AlN (aluminum nitride), complex formed by Zr replacing Al and C replacing N, charge +1, spin 1/2, about C3v symmetry, nucleus: N with 4 Al at 1.89 to 1.90 Å, 2.94 Å from the atom with the most spin, mean of 3 alike by r2SCAN on HSE06 geometries (remark: in a test radical the isotropic part was over 25% off the all-electron value) -> isotropic ¹⁴N hyperfine coupling a 6.32 MHz, axial ¹⁴N hyperfine coupling b (A∥ = a + 2b) 3.08 MHz